crystal  symmetry  case  functional  remark  ΔE_f [eV atom⁻¹]
Cs₂TlLaCl₆  No. 225  -  PET-MAD-S 1.6 (machine-learned potential)  -  -2.26
Mn2TlO4  Pnma  -  PBE+U  -  -1.69
Sr₂ZrRuO₆  No. 123  -  r²SCAN  doubtful: it includes the strain energy of another functional's geometry  -2.79
Ag₅In₃Sb₄  No. 25  -  PET-OMat-S (machine-learned potential)  -  0.07
Nb3Mn3Al2  R3m  -  PBEsol  doubtful: it includes the strain energy of another functional's geometry  -0.11
HfGe₂SiO₈  No. 5  -  rSCAN  doubtful: it includes the strain energy of another functional's geometry  -2.42
Sc₄YBN₆  No. 156  -  PBEsol  -  -1.35
CaCuHfO₄  No. 107  -  PBE  doubtful: it includes the strain energy of another functional's geometry  -2.39
Au₆InSn  No. 123  -  BLYP  -  -0.02
ZnPbSi  No. 194  -  PBEsol  -  0.47
Ba₂Cu₂CrO₅  No. 71  -  PBE+U  -  -1.93
SnGe₂  No. 139  -  MACE-MPA-0 (machine-learned potential)  doubtful: it relaxed to a cell whose proportions differ from the given one's by over 8%  0.22
ordered In₀.₅Ga₀.₂₅Al₀.₂₅P  No. 82  -  PET-OMat-S (machine-learned potential)  -  -0.38
SrScCuS₃  No. 63  -  AM05  -  -1.70
ordered In₀.₅Ga₀.₅As₀.₅Sb₀.₅  No. 25  -  PBEsol+D3(BJ)  -  -0.08
ordered Sn₀.₁₂₅Si₀.₈₇₅C  No. 160  -  PET-OMAD-S (machine-learned potential)  -  -0.07
Na3LiBrCl3  Imm2  -  SevenNet-l3i5+D3(BJ) (machine-learned potential)  -  -1.82
HfVC  No. 62  -  PBE  -  -0.45
ordered CdSn₀.₅Ge₀.₅As₂  No. 82  -  PET-OMat-S (machine-learned potential)  -  -0.10
ordered MoS₀.₅Se₁.₅  No. 164  P3̄m1-ordered, unlike-pair fraction 5%  PET-OMAD-S (machine-learned potential)  doubtful: it includes the strain energy of another functional's geometry  -0.77
Sc₃YAlN₅  No. 160  -  PBE  -  -1.62
MgCdSn2O4  P3m1  -  PBEsol  -  -1.33
Ta₄FeS₈  No. 216  -  WC  doubtful: it includes the strain energy of another functional's geometry  -1.05
ordered Sc₁.₅Al₀.₅BN₃  No. 38  -  rev-vdW-DF2  -  -0.76